PBEsol on HSE06 geometries run on h-boron nitride in P6_3/mmc, complex of a hydrogen interstitial and carbon incorporated on the nitrogen sublattice, at the measured lattice, charge -1, spin 1/2, about C3v symmetry, nucleus: B with 2 N at 1.45 Å and 1 C at 1.51 Å, 2.16 Å from the atom with the most spin, mean of 3 alike (remark: this charge is never the stable one) finished: isotropic ¹¹B hyperfine coupling a = 4.79 MHz, axial ¹¹B hyperfine coupling b (A∥ = a + 2b) = 4.90 MHz, quadrupole coupling eQVzz/h of ¹¹B = 3.74 MHz, net spin on the atom (in its Voronoi cell) = 0.067 electrons